Computed values

According to r2SCAN molecular dynamics, a struck As lattice atom in ordered In₀.₅Ga₀.₅As (CuAu-ordered zinc blende structure, bonded to 2 Ga and 2 In, 144-atom cell at 0 K, kicked along [1 -0.15 -0.7], 42° from pointing at a bonded neighbour, on a line that passes 1.1 Å from the As atom 4.2 Å ahead, one trajectory after a recoil of 15.7 eV) has a number of surviving As vacancies of 1, a number of surviving Ga vacancies of 0.00, a number of surviving In vacancies of 0.00, a total number of atoms left in interstitial, off-lattice or antisite positions of 2, a number of atoms relocated to another lattice site of their own species of 0.00 and a final displacement of the primary knock-on atom of 5.2 Å.